DFT results

[MoOF₃(OH)(H₂O)] (solvent: water), distorted octahedron, spin multiplicity 1 by ωB97M-V/SMD//B3LYP-D4 with no outer waters -> Mo–F Wiberg bond index (min) 0.62, max. WBI(Mo–F) 0.65, Wiberg index of the molybdenum–oxo bond 1.96, Mo–hydroxido Wiberg BO 1.02, Wiberg bond index for Mo–O(aqua) 0.17
aqueous [MoF6]⁻, octahedral, doublet by ωB97M-V/SMD//B3LYP-D4 with no outer waters -> Mo–F Wiberg bond index (min) 0.64, max. WBI(Mo–F) 0.70
aqueous [MoO₂F₂(OH)]⁻ ion, distorted trigonal bipyramidal, singlet by ωB97M-V/SMD//B3LYP-D4 with no outer waters -> Mo–F Wiberg bond index (min) 0.49, max. WBI(Mo–F) 0.52, lowest Mo–oxo Wiberg bond index 1.68, Mo–O(oxo) Wiberg bond order (max.) 1.71, Mo–hydroxido Wiberg BO 0.73
aqueous [MoOF3(OH)2]²⁻, octahedral, doublet by ωB97M-V/SMD//B3LYP-D4 with no outer waters -> Mo–F Wiberg bond index (min) 0.37, max. WBI(Mo–F) 0.45, Wiberg index of the molybdenum–oxo bond 1.75, smallest Mo–O(hydroxide) Wiberg bond index (WBI) 0.64, max Wiberg BO for Mo–hydroxo bonds 0.65
[MoF₂(OH)(H₂O)₃] (solvent: water), oct., spin mult. 4 by ωB97M-V/SMD//B3LYP-D4 with no outer waters -> Mo–F Wiberg bond index (min) 0.50, max. WBI(Mo–F) 0.51, Mo–hydroxido Wiberg BO 0.62, lowest Wiberg index between molybdenum and an aqua ligand 0.25, largest Mo–water Wiberg bond order 0.28